{"formula": "Pd2Rh7La3", "sg": "R-3m, No. 166", "xc": "r2SCAN", "magnetic moment [μB/atom]": 0.00}
{"formula": "CdErCsTe3", "sg": "Cmcm, No. 63", "xc": "HSEsol", "remark": "4f moments left out", "magnetic moment [μB/atom]": 0.00}
{"formula": "vanadia", "sg": "Pnma, No. 62", "xc": "HSE06+D3", "magnetic moment [μB/atom]": 0.00}
{"formula": "In2Mg3Se6", "sg": "R3, No. 146", "xc": "r2SCAN", "magnetic moment [μB/atom]": 0.00}
{"formula": "Zn2Ge3O8", "sg": "P4332, No. 212", "xc": "r2SCAN", "magnetic moment [μB/atom]": 0.00}
{"formula": "ZnMn3N", "sg": "Pm-3m, No. 221", "xc": "PBEsol", "remark": "the magnetic order is undecided", "magnetic moment [μB/atom]": 0.17}
{"formula": "ordered ZnTe0.8S0.2", "sg": "I-4, No. 82", "xc": "r2SCAN", "magnetic moment [μB/atom]": 0.00}
{"formula": "calcium pentafluoroaluminate", "sg": "P21/c, No. 14", "xc": "r2SCAN", "magnetic moment [μB/atom]": 0.00}